Computed values

Rb3OF (space group C2/c) was studied in r²SCAN+rVV10 shifted to the HSE06 gap, where its calculated onset–gap separation (E_onset − E_gap) equals 0.20 eV, its lowest photon energy with direct absorption coefficient α_dir ≥ 10 μm⁻¹ equals 2.25 eV, its direct contribution to the absorption coefficient at 589 nm equals 7.6 per μm and its ideal solar cell efficiency η (thickness L = 0.5 μm, direct absorption) equals 24.6 %. Within r²SCAN, FGdO₄S (space group Pnma) is found to have a modulus of the sulfur nuclear quadrupole coupling e²Qq/h of 3.11 MHz, a frequency of the uppermost S NQR line of 1.68 MHz, an EFG Vzz (F) of 5.12 ×10²¹ V/m² and a ηQ(F) of 0.71. C₁₁H₁₀N₂O₆ (space group P1̄) was studied in HSE06, where its calculated Eg equals 3.36 eV. La₂NiO₆Rh (space group C2/m) was studied in r²SCAN+U, where its EFG Vzz (La) equals 14.0 ×10²¹ V/m², its ηQ(La) equals 0.93, its modulus of the lanthanum nuclear quadrupole coupling e²Qq/h equals 69.6 MHz, its frequency of the uppermost La NQR line equals 13.5 MHz, its EFG Vzz (Ni) equals 0.23 ×10²¹ V/m² and its ηQ(Ni) equals 0.41.